Computed values

formula  case  theory  remark  EIS relative to neutral site + H2O(g) [eV]  transition-state energy relative to the isolated neutral site and gas-phase H2O [eV]  final-state energy, EFS, with the bare neutral site and H2O in the gas phase as the energy zero [eV]
O vacancy near the interface of HfO2/SiO2 on Si(001) (model 2)  0.5 Å into the amorphous SiO2 from interface 1, the upper (001) face of Si against SiO2, total charge 0, reaction: Si-Si + H2O → Si-OH + H-Si  r2SCAN+rVV10  one path at one site in one model; the bonds that change differ from those named; not checked against measurements  -0.60  1.84  -0.55
a regular Al-O bond near the interface of SiO2 on the polar faces of Al0.25Ga0.75N  0.1 Å into the amorphous SiO2 from interface 1, the metal face, (0001), of Al0.25Ga0.75N against SiO2, total charge 0, reaction: Al-O + H2O → Al-OH + H-O  RPBE  one path at one site in one model; may include a change elsewhere in the stack; not checked against measurements  -1.29  0.98  0.81